SevenNet-l3i5 (machine-learned potential) predicts that wurtzite mercuric telluride (+1.2% biaxial strain in the (11-20) plane) has a lowest optical phonon at the zone centre (negative if imaginary) of 21.88 cm⁻¹.